Simulation summary

Calculations on NaSr₂O₆Cl [Fm3̄m, no. 225] with r²SCAN (remark: doubtful: it includes the strain energy of another functional's geometry) yield an E_form of -1.4 eV/atom. With SevenNet-0 (machine-learned potential), we obtain for AlGa₂P₃O₁₂ [C2, no. 5] an E_form of -2.3 eV/atom. With PET-OMAD-S (machine-learned potential), we obtain for ordered ZnS₀.₇₅Se₀.₂₅ [Amm2, no. 38] an E_form of -0.8 eV/atom. With MACE-MPA-0+D3(BJ) (machine-learned potential), we obtain for 3R-WS2 [R3m] an E_form of -1.0 eV/atom. As measured, WS2 (P63/mmc) has a formation enthalpy of -62 kcal/mol (298 K). With PET-OMat-S (machine-learned potential), we obtain for Pt3In5Ga [I-4m2] an E_form of -0.5 eV/atom. Calculations on Cs₂PbCdBr₆ [P4/mmm, no. 123] with r²SCAN yield an E_form of -1.6 eV/atom. With MACE-MPA-0+D3(BJ) (machine-learned potential), we obtain for ordered BaSe₀.₇₅S₁.₂₅ [P1, no. 1] an E_form of -1.5 eV/atom. With GGA-PBEsol, we obtain for cubic Ag2O [Pn-3m] an E_form of 0.0 eV/atom. When it is measured, the formation enthalpy is -31.05 kJ/mol (298.15 K).